According to DFT-PBEsol, zinc-blende SnGe has a cell volume per atom of 28.5 Å^3/atom.

According to revTPSS, IrRhAl2 (P4/mmm) has a cell volume per atom of 13.3 Å^3/atom.

At the DFT (LDA) level, Si4CSn3 (Pm) (under uniaxial strain of +3% in the [010] direction) shows a cell volume per atom of 21.2 Å^3/atom.

At the DFT-PBE level, CuPt-ordered GaAlAs2 shows a cell volume per atom of 23.6 Å^3/atom.